Calculated properties

Within DFT (PBEsol), triclinic Rh-Co-Ni-Ag compound RhCo$_2$NiAg$_2$ [P1] (remark: doubtful: the reference from which the result counts may be unsound) is found to have a ΔH$_{mix}$ relative to RhCo$_3$Ag$_2$ (Cm) and RhNi$_3$Ag$_2$ (Cm) of 5.402 meV/atom.

Ti3FeAl3Si2 [P31m] was studied in hybrid DFT (HSE06), where its DOS near E$_F$ (about ±0.4 eV) equals 0.487 states/eV per atom.

Within r²SCAN+D3(BJ), Sb2AsS2 [C2/m] is found to have a mean nearest-neighbor distance d$_{NN}$(S) of 2.470 angstrom.

Within DFT-LDA, L12 Pt$_3$Sn is found to have a DOS near E$_F$ (about ±0.4 eV) of 0.349 states/eV per atom.

Within r²SCAN+SOC, tetragonal Nb-Rh-Co compound NbRhCo$_2$ [P4/mmm] is found to have a DOS near E$_F$ (about ±0.4 eV) of 0.782 states/eV per atom.

An Al atom occupying a Cu lattice site (Al$_{Cu}$) in triclinic copper lead fluoride (CuPbF$_6$) [P-1] (1 out of 4) was studied in r²SCANh, where its total magnetization of the cell equals 2 μB and its largest on-site spin moment equals 0.817 μB.

Ge substituting for P in Ca4PBr5 [C2/m] (1 in 4) was studied in DFT (r2SCAN), where its ΔE$_{sub}$ equals 2.8 eV.

Within DFT (r2SCAN), the (110) surface of cubic Sc-Ag-Zn-Al compound ScAgZnAl [F-43m] (9.1 Å thick layer) is found to have an electron work function of 4.2 eV.

Within DFT (PBEsol), Cr3Si4 [I4/mmm] is found to have a lowest zone-center optical phonon frequency (negative if imaginary) of 193.6 cm-1.

Within HISS, the (001) surface of monoclinic Mn-Ni-Zn compound Mn$_2$Ni$_4$Zn$_3$ [C2/m] (22.1 Å thick layer) (remark: doubtful) is found to have an electron work function of 4.0 eV.

A sheet of YHBrI was studied in HISS (remark: doubtful), where its ionization energy equals 7.1 eV.

Within r²SCAN+D3(BJ)-ATM, a Cl atom occupying an O lattice site (Cl$_{O}$) (next to 2 Ru) in hexagonal barium zirconium ruthenium oxide (Ba$_3$ZrRu$_2$O$_9$) [P6$_3$/mmc] (1 out of 18) is found to have a DOS near E$_F$ (about ±0.4 eV) of 0.422 states/eV per atom.

Within DFT (PBEsol), the (110) surface of CaMg4La5 [P4/mmm] (5.6 Å film) is found to have a DOS near E$_F$ (about ±0.2 eV) of 1.252 states/eV per atom.

The (001) surface of monoclinic rubidium sodium cadmium oxide (RbNaCdO$_2$) [C2/c] (4.8 Å thick layer) was studied in HSE12s, where its calculated direct band gap equals 2.479 eV.

Within DFT (r2SCAN), Mg6IrZn [I4/mmm] is found to have a DOS near E$_F$ (about ±0.4 eV) of 0.301 states/eV per atom.

Within rSCAN, monoclinic francium lithium silver sulfide (FrLi$_2$AgS$_2$) [C2/m] is found to have a volume per atom of 33 A^3/atom.

The (101) surface of Ra2TeH2 [I4/mmm] (4.2 Å film) was studied in DFT (r2SCAN), where its calculated direct band gap equals 2.424 eV.

Within DFT (r2SCAN), the (010) surface of orthorhombic Rh-Cu-Al compound RhCu$_5$Al$_6$ [Cmmm] (18.9 Å thick layer) is found to have an average nearest-neighbor distance of 2.533 angstrom, a separation of the film's two opposite outermost atomic planes of 17.02 angstrom and a shortest nearest-neighbor distance of 2.505 angstrom.

V substituting for Cr in Y2CrMoCSi2 [Cm] (1 in 4) was studied in DFT (r2SCAN), where its cell length a equals 10.82 angstrom, its b-axis length equals 3.772 angstrom, its unit-cell parameter c equals 7.076 angstrom, its mean shortest interatomic distance from the doping site equals 1.931 angstrom and its lattice volume change on a per-atom basis equals 0.667 %.

Within r²SCAN+D3(BJ)-ATM+SOC, monoclinic indium gallium phosphide (InGa$_2$P$_3$) [C2] is found to have a calculated electronic band gap of 1.7 eV.

A B atom occupying a C lattice site (B$_{C}$) (site 3 of 5) in monoclinic Si$_6$C$_5$Ge [Pm] (1 out of 10) was studied in r²SCAN+SOC (remark: doubtful: it includes the strain energy of another functional's geometry), where its ΔE$_{sub}$ equals 0.4 eV.

tetragonal titanium phosphide (Ti$_4$P$_5$) [I4/m] was studied in rVV10, where its ΔE$_f$ equals -0.9 eV/atom.

tetragonal Ta-Sn compound Ta$_8$Sn [I4/mmm] was studied in DFT-LDA, where its DOS near E$_F$ (about ±0.2 eV) equals 1.067 states/eV per atom.

Within hybrid DFT (HSE06), tetragonal Ca-Ni-Ga compound CaNi$_2$Ga$_2$ [I4/mmm] is found to have a calculated electronic band gap of 0.0 eV.

tetragonal Ti-Nb-Mn-Ru compound TiNbMnRu [P4mm] was studied in DFT (PBEsol), where its lowest zone-center optical phonon frequency (negative if imaginary) equals 140.1 cm-1.

Rh substituting for Co in MoIr2Co [Cmcm] (1 in 8) was studied in PET-OMat-S (machine-learned potential), where its ΔE$_{sub}$ equals -0.2 eV.

The (101) surface of tetragonal Pt-Cu-Ga compound PtCuGa$_4$ [P4/mmm] (13.5 Å thick layer) was studied in hybrid DFT (HSE06) (remark: doubtful: it includes the strain energy of another functional's geometry), where its γ$_{surf}$ equals 1.0 J/m².

The neutral C vacancy (V$_{C}$) in trigonal RbAg$_3$CdC$_6$N$_6$ [P312] (cell size N$_{atoms}$ = 34) was studied in hybrid DFT (HSE06), where its calculated maximum gap around the Fermi energy equals 2.991 eV, its calculated HOMO-LUMO gap equals 2.991 eV, its total magnetization of the cell equals 2 μB and its largest on-site spin moment equals 1.251 μB.

Within DFT (r2SCAN), the neutral Mn vacancy (V$_{Mn}$) in tetragonal lanthanum manganese ruthenium carbide (LaMnRuC$_2$) [I-4m2] (cell size N$_{atoms}$ = 25) is found to have a degree of spin polarisation around E$_F$ of -5.73 %, a total magnetization of the cell of 5.175 μB and a largest on-site spin moment of 1.894 μB.

Zr4Rh4Sb3As [P-43m] was studied in DFT (PBEsol) (remark: doubtful), where its static dielectric constant equals 23.

Within DFT (PBEsol), a neutral C vacancy (site 3 of 5) in Zr3TiMoC5 [Cm] (30-atom cell) is found to have a DOS near E$_F$ (about ±0.4 eV) of 0.284 states/eV per atom.

The (0001) surface of hexagonal Ba$_3$IrC$_3$N$_3$ [P6$_3$/m] (5.7 Å thick layer) was studied in hybrid DFT (HSE06) (remark: doubtful: it includes the strain energy of another functional's geometry), where its γ$_{surf}$ equals 0.5 J/m².